Within rev-vdW-DF2, Nb2AuAl3 (P63/mmc) is found to have a calculated band gap of 0.0 eV. ordered ZnTe0.25S0.75 (P-43m, No. 215) was studied in HSE, where its calculated band gap equals 2.3 eV. CuZn2AlTe4 (I-42m, No. 121) was studied in an optimally tuned hybrid with spin-orbit coupling, where its calculated band gap equals 2.4 eV. Within r²SCANh, CaGe4O9 (C2, No. 5) is found to have a calculated band gap of 5.0 eV. Experimentally, CsDyZnTe3 (Cmcm) has a band gap of 2.12 eV (approximate value). CsDyZnTe3 (Cmcm) was studied in HSE (remark: 4f levels left out), where its calculated band gap equals 2.1 eV. Ga5As3Te3 (Pmm2, No. 25) was studied in HSE, where its calculated band gap equals 0.2 eV. Within HSE, AgCuTiTe3 (C2/m) is found to have a calculated band gap of 0.6 eV. Within HSE, ordered Hg0.25Zn0.75Te (Pmn21, No. 31) is found to have a calculated band gap of 1.6 eV. LaCO (C2/m, No. 12) (start: r²SCAN) was studied in GW (G0W0 from r²SCAN), where its calculated band gap equals 5.1 eV. K2CeCu2S4 (C2/m) was studied in r²SCAN, where its calculated band gap equals 0.3 eV. AgCu2SbS4 (I-42m, No. 121) was studied in HSE, where its calculated band gap equals 0.7 eV. In the lab, Rb4PbP2Se8 (orthorhombic) shows a band gap of 2.22 eV. Within HSE, Rb4PbP2Se8 (Ibam, No. 72) is found to have a calculated band gap of 2.6 eV.